DFT results

| formula | symmetry | case | functional | remark | result |
|---|---|---|---|---|---|
| Al2 Co1 Nb9 O48 Sc9 Ta3 | #1 | element: O | r²SCAN | - | energy of a vacancy of O in a face 4.05 eV |
| Au1 Cs2 H2 | #64 | - | r2SCAN+rVV10 | - | volume 37.7 Å³/atom |
| RhIrCu2 | P4/nmm | (001) surface | r²SCAN | - | work function 4.47 eV |
| Cl2 O7 Sm2 Ta2 | #12 | - | DD-r2SCANH | 4f levels left out | excess of the least direct gap over the band gap by DD-r2SCANH 0.05 eV |
| cubic zinc(II) sulfide | - | - | HSE06+D3 | - | net moment 0.00 μB/atom |
| W3Te4Se2 | C2/c | - | HSE06 | - | computed band gap 1.32 eV |
| Cs1 N40 Si16 Ta14 W2 | #5 | - | r²SCAN | the magnetic order is undecided | net moment 0.03 μB/atom |
| chalcopyrite magnesium silicon nitride | #122 | - | r²SCAN | - | energy of formation -1.34 eV/atom |
| germanium arsenide (GeAs) | #12 | - | r²SCAN | - | bulk modulus 23 GPa |
| Si3O5S | C2/m | - | r2SCAN+rVV10 | - | density 1.86 g/cm³; energy above competing phases 92 meV/atom; cohesive energy 6.11 eV/atom |
| Ge4 Zr5 | #193 | - | LDA | - | net moment 0.00 μB/atom |
| Zr2W3Re | R-3m | - | r²SCAN | - | energy of formation -0.23 eV/atom |